silicon (space group Fd-3m) substitutionally doped with boron to 3.9×10²⁰ atoms/cm³ (0.781 atomic percent), without spin-orbit coupling, periodic arrangement of neutral dopant atoms, undoped bulk r2SCAN cell dimensions; HSE06 on r²SCAN geometries (remark: this method missed its lab check); hole optical mass from rigid-band filling of the pure host to the same carrier concentration 0.350 mₑ; ħω_p (unscreened, undoped host in the RBA, equal hole density) 1.23 eV
an isolated pair of neutral Ge and Mo atoms, lowest electronic state found, relative to the separate atoms; scalar-relativistic Hartree-Fock (remark: not checked against measurements); interatomic potential at 2.2 Å 0.628 eV
gas-phase ion-pair formation e⁻ + TaF4(SMe) → TaF3(SMe)⁺ + F⁻ + e⁻; ωB97M-V//ωB97X-D3(BJ) (remark: not checked against measurements); reaction threshold energy from thermochemistry at 0 K 9.58 eV
reaction CuH* + H* → Cu* + H2* on Al-terminated θ-CuAl2(001); harmonic transition-state theory on r²SCAN+rVV10//rev-vdW-DF2 (remark: the same calculation in rev-vdW-DF2 missed its lab check on barriers; the surface itself rearranges; the saddle is only one stage's, and another may be higher; DFT didn't follow the whole path); log10 k_b (s⁻¹ per site, unit coverages) at 300 °C 8.3
gas-phase electron-impact dissociative ionization VCl4 + e⁻ → Cl⁺ + VCl3 + 2e⁻; r²SCAN-D4//ωB97X-D3(BJ) (remark: not checked against measurements); reaction threshold energy from thermochemistry at 0 K 16.49 eV
clean ruthenium (0001) surface, reaction RuCp2 → C10H9Ru* + H* (by C-H scission; RuCp2 = bis(cyclopentadienyl)ruthenium) at a full inhibitor layer of acetylacetone (enol) (bound by Hacac → C5H7O2* + ½ H2; 2.5 per nm²), less one molecule per cell,, slab cell with a surface area of 1.57 nm²; rev-vdW-DF2//r²SCAN+rVV10 (remark: not checked against measurements); ΔE_TS (vs. separated reactants) -0.20 eV; ΔE‡ (from the adsorbed state) 0.46 eV; ΔE_TS = E_TS(with inhibitor) − E_TS(without inhibitor), best site on each surface 1.51 eV; reaction energy from the separated reactants to the adsorbed products -0.50 eV
cubic Y2O3 (Ia-3), Sr atom occupying an Y lattice site, Wyckoff site 8a, coordination number 6 with O ligands, mean distance 2.28 Å, each chemical potential equal to the energy per atom of the pure element; rev-vdW-DF2 with HSE06 band edges (remark: not checked against measurements); formation energy for E_F in the middle of the band gap 2.75 eV; energetically most favorable charge state, Fermi level halfway between VBM and CBM -1 e
Al-terminated Al3Ta(110) slab with one Sb atom substituted for Al in its uppermost atomic plane; rev-vdW-DF2 (remark: this method missed its lab check on pure metals); substitution energy of Sb for Al (Sb referenced to gas-phase SbH3 minus 3/2 H2, Al to solid Al) -1.78 eV; solute segregation energy (zero at the corresponding site 5.3 Å deep, negative where this site is more stable) -1.74 eV
gaseous Ni(PF3)3, name: tris(trifluorophosphine)nickel; ωB97M-V//ωB97X-D3(BJ); P 3p character of the added electron's orbital in the geometry-optimised anion 63 %; F 2p character of the added electron's orbital in the geometry-optimised anion 11 %; excess-electron orbital weight outside the occupied free-atom shells (relaxed anion) 22 %; root-mean-square (RMS) radius of the orbital occupied by the extra electron in the geometry-optimized anion 2.2 angstrom
Nb2N (P-31m), hydrogen trapped by the nitrogen vacancy, energetically most favorable N site, H adjacent to 6 Nb; r²SCAN (remark: rough, from a coarse k-mesh); relaxation volume ΔV_rel -1.3 Å³
one Re atom on unsupported monolayer h-BN with one missing B atom; rev-vdW-DF2 on r²SCAN+rVV10 geometries (remark: the same calculation in r2SCAN+rVV10 missed its lab check); ΔE at the most stable site, relative to an adatom on the defect-free sheet -9.01 eV; ΔE_TS for passing through the sheet (ref. adatom on pristine sheet) -7.90 eV
amorphous multicomponent oxide with In, Ga and Zn cations in a mole ratio of 2:1:3, In atom (bonded to 5 O; to 6 O without the defect; 2.22 Å from the defect) at an O vacancy (charge 0; the missing O was bonded to 2 In, 1 Ga and 1 Zn; nearest metals In at 1.9 Å, In at 2.2 Å, Ga at 2.4 Å, Zn at 3.0 Å and Zn at 3.4 Å); r²SCAN (remark: not checked against measurements; a learned potential made the glass; includes a lasting rearrangement of the glass; with the core hole its sign may differ); initial-state In 1s core-level shift (CLS) from the mean In binding energy in the defect-free film 0.55 eV; initial-state In 1s core-level shift (CLS) from the same atom's binding energy in the pristine structure 0.35 eV
adsorbate-free Mo(110), surface Mo atom (bonded to 10 Mo, and to C of the adsorbate; level with the adsorbate-free surface's top heavy atom; one of 4 alike) beside intact adsorbed Ru(EtCp)2, coverage 0.89 × 10¹⁴ cm⁻²; RPBE ΔSCF on r²SCAN+rVV10 geometries (remark: its lab check passed, but had no case like this; partly dissociated, with a bond stretched by over 18%); E_B(Mo 3d5/2) (E_F = 0, calibrated to one experimental line) 227.73 eV; ΔE_B(Mo 3d5/2) relative to the substrate line -0.16 eV
two-atom system of uncharged He and Ti in free space, positive sign corresponds to δ+ on Ti, lowest electronic state obtained; scalar-relativistic r²SCAN; dipole moment at R = 1.2 Å 0.42 D; dipole moment at R = 1.3 Å 0.03 D; dipole moment at R = 1.4 Å -0.30 D; dipole moment at R = 1.5 Å -0.57 D; dipole moment at R = 1.6 Å -0.76 D; dipole moment at R = 1.8 Å -0.98 D
CH3Cl adsorbate on the Si termination of HfSi(210) (axis convention b < c < a); optB88-vdW//rev-vdW-DF2 (remark: the same calculation in rev-vdW-DF2 missed its lab check); surface binding energy of the adsorbate, E_b (negative if bound) -0.83 eV; formation energy relative to CH4(g), HCl(g) and H2(g) -0.01 eV
gas-phase dissociation SiEtF → SiEt + F; ωB97M-V//ωB97X-D3(BJ) (remark: not checked against measurements); 0 K bond dissociation energy 6.37 eV
Al3Zr (I4/mmm), missing Zr atom, Al3Zr-type structure; PBEsol + dilute-defect thermodynamics (remark: not checked against measurements); effective E_f of the defect in stoichiometric material at low T 1.58 eV
polar orthorhombic (Pca21) ZrO2 with Mg on 3.12% of the cation sites and compensating vacancies on 1.56% of the O sites, (001) thin film, in-plane biaxial strain +3%, one Zr31MgO63 quasirandom supercell, homogeneous ferroelectric switching along the polar/spacer layer-exchange path; HSE06 on r²SCAN+rVV10 geometries; calculated bandgap energy (at the transition state) 5.14 eV
Si dangling bond (three C back-bonds) near the nitrided SiO2/4H-SiC(0001) and (000-1) interfaces, 0.7 Å into the 4H-SiC from interface 1, the Si face, (0001), of 4H-SiC against nitrided SiO2, total charge 0, reaction: Si• + H2 → Si-H + H; HISS (remark: one path at one site in one model; the same calculation in HSE06 missed its lab check); E_IS relative to neutral DB + H2(g) 0.21 eV; transition-state energy, E_TS, with the bare neutral dangling bond and H2 in the gas phase as the energy zero 0.79 eV; reaction energy from isolated reactants to isolated products 0.60 eV
clean Ge(100)-p(2×2) with buckled dimers, N atom (bonded to 2 H and C, and to Ge of the surface) of intact adsorbed aniline, coverage 0.78 × 10¹⁴ cm⁻²; r²SCAN ΔSCF on r²SCAN+rVV10 geometries; N 1s binding energy (referenced to the vacuum level of the adsorbate-free surface, calibrated to one measured line) 405.89 eV
Si(100)(2×1) with H–Si–Si–H dimers after replacement of H by F to a coverage of 1.7 × 10¹⁴ atoms/cm², recoil ejection of F from the surface, 1.18 nm² slab at 0 K, outermost F with 1 bond to substrate Si, launched at 6.778 eV along the outward normal, single run; r²SCAN molecular dynamics; maximum restoring force on the F atom 3.85 eV/Å; upward shift of the fluorine atom where the force is largest 0.45 angstrom; θ_exit (from the surface normal, as the F comes clear) 16 °; lateral translational energy of F upon detachment from the surface 0.07 eV; total kinetic energy of the slab atoms at the moment the F comes clear 0.28 eV; largest slab-atom displacement at the moment the ejected F comes clear 0.46 angstrom
gaseous Ga(OH)3; PBE0-D3(BJ); d(Ga-O), centre to ligand 1.766 angstrom; intrinsic atomic orbital charge on the central Ga 1.31 e; Bader partial charge on the Ga centre 1.88 e
the gas-phase dissociative ionization e⁻ + HfMe4 → HfMe3 + CH3⁺ + 2 e⁻; CCSD(T)//ωB97X-D3(BJ) (remark: not checked against measurements); reaction threshold energy from thermochemistry at 0 K 13.31 eV
loss of OH from gas-phase GeF2(OH)⁺ to form GeF2⁺; ωB97M-V//ωB97X-D3(BJ) (remark: not checked against measurements); energy of dissociation at 0 K 4.14 eV